DFT results

PBEsol predicts that a hexagonal Au2Ga2Sb(0001) slab in P63/mmc (thickness t = 12.8 Å) has a theoretical energy band gap of 0.00 eV.
HSE06 predicts that orthorhombic Rh3Pb in Fmmm has a theoretical energy band gap of 0.00 eV.
r2SCAN+D4+SOC predicts that tetragonal BaLaBi in I4/mmm has a theoretical energy band gap of 0.00 eV.
PBEsol predicts that a monoclinic Ca2ScCu9(100) slab in C2/m (thickness t = 8.2 Å) has a theoretical energy band gap of 0.00 eV.
PBEsol gives a rhombohedral FeCuO3(0001) slab in R-3 (thickness t = 18.2 Å) (remark: not the ground state) a theoretical energy band gap of 0.00 eV.
PBEsol predicts that cubic MgYHgTl in F-43m has a theoretical energy band gap of 0.00 eV.
PBEsol predicts that orthorhombic VWIrRh5 in Amm2 has a theoretical energy band gap of 0.00 eV.
PBEsol predicts that the (11-20) surface of BaLaAu2Sn2 in P-3m1 (9.6 Å film) has a theoretical energy band gap of 0.00 eV.
vdW-DF-cx predicts that a cubic TiIrCuAl(110) slab in F-43m (thickness t = 6.4 Å) has a theoretical energy band gap of 0.00 eV.
HSE06 predicts that an AlB2-type ZrB2(10-11) slab in P6/mmm (thickness t = 6.5 Å) has a theoretical energy band gap of 0.00 eV.
HSE12s predicts that a rhombohedral Pd8AuSn6(10-11) slab in R-3 (thickness t = 12.4 Å) has a theoretical energy band gap of 0.00 eV.
HSEsol predicts that a hexagonal Au3Zn(11-20) slab in P-6m2 (thickness t = 7.3 Å) has a theoretical energy band gap of 0.00 eV.
HSE06 predicts that tetragonal NaAlI4 in I-4 has a theoretical energy band gap of 4.81 eV.
HISS predicts that a tetragonal MgZrN2(110) slab in I41/amd (thickness t = 4.7 Å) has a theoretical energy band gap of 1.34 eV.
HSE06 gives a tetragonal BaPdP(100) slab in I41md (thickness t = 6.6 Å) a theoretical energy band gap of 0.00 eV.
HSE06 predicts that rhombohedral SiSb2Te4 in R-3m has a theoretical energy band gap of 0.46 eV.
HSE06 gives the (001) surface plane of ferropseudobrookite (FeTi2O5) (thickness t = 5.0 Å) a theoretical energy band gap of 2.73 eV.
HSE06 predicts that trigonal AlSiO3 in P-31m has a theoretical energy band gap of 6.82 eV.
sX-LDA gives the (100) surface of Sr2HgAsSb in Cmc21 (6.9 Å film) a theoretical energy band gap of 1.09 eV.
HSE06 gives monoclinic AgAlSe2O8 in C2/m (remark: doubtful: two programs disagree under PBEsol) a theoretical energy band gap of 3.89 eV.
r²SCAN gives Hf3Ir2RhAl3 in P-62m a theoretical energy band gap of 0.00 eV.
HSEsol predicts that tetragonal TiNiAl5 in P4/mmm has a theoretical energy band gap of 0.00 eV.
HSE06 gives a tetragonal Pt4In(100) slab in I4/m (thickness t = 12.5 Å) a theoretical energy band gap of 0.00 eV.
HSE12s gives a trigonal NaRhS2(11-20) slab in P-3m1 (thickness t = 10.8 Å) a theoretical energy band gap of 1.39 eV.
r²SCAN predicts that a rhombohedral Nb3WC4(11-20) slab in R-3m (thickness t = 4.7 Å) has a theoretical energy band gap of 0.00 eV.
r²SCAN predicts that a tetragonal Mg2Y(001) slab in I41/amd (thickness t = 13.8 Å) has a theoretical energy band gap of 0.00 eV.
GW (G₀W₀@r2SCAN) gives tetragonal LaBiO2Br2 in P4mm a theoretical energy band gap of 3.32 eV.
HSE06 predicts that a monoclinic SrYAuSe3(010) slab in P21/m (thickness t = 8.2 Å) has a theoretical energy band gap of 2.82 eV.
HSE06 gives a cubic OsAl(110) slab in Pm-3m (thickness t = 6.4 Å) a theoretical energy band gap of 0.00 eV. In the lab, bulk OsAl (Pm-3m) shows a band gap of 0 eV (a metal, no gap).
HSE06 predicts that a 2D sheet of tetragonal Cu2MoSe4 in P-42m (2-layer) has a theoretical energy band gap of 1.64 eV.
N12 predicts that the (100) surface of TaRuCu2 in I4/mmm (7.3 Å film) has a theoretical energy band gap of 0.00 eV.
WC predicts that the (100) surface of Sr2Ca2Bi2S in I4/mmm (10.3 Å film) has a theoretical energy band gap of 0.73 eV.